Simulation summary

Task: estimate the rev-vdW-DF2 result for C₂N₂Se₂Sn in P-1.
Answer: cell volume per atom 21.2 Å³ per atom